crystal & symmetry & functional & remark & magnetization M [μ_B/atom] \\
\hline
CoNiSi4 & P4/mmm & r²SCAN & - & 0.00 \\
Ba₂OTe & P4/nmm & r²SCAN+rVV10 & - & 0.00 \\
Bi8CuSi7O28 & P1 & r²SCANh & the magnetic order is undecided & 0.07 \\
Hf₂MoIn & P4/mmm & r²SCAN & - & 0.00 \\
NaCN₂H & Pbcm & r²SCAN+rVV10 & - & 0.00 \\
Ba₂Si & Pnma & r²SCAN+rVV10 & - & 0.00 \\
MgPt₂Si & Cmcm & r²SCAN & - & 0.00 \\
Nb₄FeP & I422 & r²SCAN & - & 0.00 \\
MgAg₂Zn & Fm3̄m & r²SCAN+rVV10 & - & 0.00 \\
Th₂Cu₇Ga₃ & P2/m & r²SCAN & - & 0.00 \\
Ba₁₂Ru₃VO₂₈ & P1 & r²SCAN & the magnetic order is undecided & 0.07 \\
CuMg₂GaS₄ & Pmn2₁ & r²SCAN+rVV10 & - & 0.00 \\
Sc2CoAgSn2 & Pmc21 & r²SCAN+rVV10 & - & 0.00 \\
MgIrO₄ & P2₁/c & HSE & - & 0.00 \\
LaFeGe₃ & I4mm & r²SCAN & - & 0.24 \\
ThCo2B2 & I4/mmm & r²SCAN & - & 0.00 \\
Fe₂₁O₂₃ & P1 & r²SCAN+U & - & 0.00 \\
α-Zn₃P₂ & - & r²SCAN & - & 0.00 \\
TeOF2 & P21 & r²SCAN+rVV10 & - & 0.00 \\
In₂O(PO₄) & P1̄ & HSEsol & - & 0.00 \\
Na₂MnF₈ & Pnma & r²SCAN+rVV10 & the magnetic order is undecided & 0.09 \\
OsPS & P21/c & r²SCAN+rVV10 & - & 0.00 \\
LaRhHg2 & Cmcm & r²SCAN & - & 0.00 \\
AuGe₂As₃ & Cc & r²SCAN+rVV10 & - & 0.00 \\